Calculated properties

compound, space group, theory, net magnetic moment [μB per atom]
orthorhombic WLu2O6, Fddd, DFT (r2SCAN), 0.00